Q: What does r2SCAN, on the structure from HSE06, of the electrons alone, at long wavelengths give for B5 H9 La4 O10 (C2)?
A: The r2SCAN refractive index is 1.826 and the Δn (r2SCAN) is 0.019.

Q: What does r2SCAN, on the structure from HSE06, of the electrons alone, at long wavelengths give for As2 Mo1 Te2 (P3m1)?
A: The r2SCAN refractive index is 3.299 and the Δn (r2SCAN) is 1.643.

Q: What does r2SCAN, on the structure from HSE06, of the electrons alone, at long wavelengths give for F1 N1 Zr1 (P2<sub>1</sub>/c)?
A: The r2SCAN refractive index is 2.358 and the Δn (r2SCAN) is 0.669.